A neutral S interstitial in KH3Cu2S2O10 (space group C2/m) (36-atom cell) was studied in HSE06, where its calculated E_gap (HOMO-LUMO) equals 2.196 eV, its total spin moment m_s of the cell equals 4 Bohr magnetons and its maximum site-projected spin moment equals 0.800 Bohr magnetons.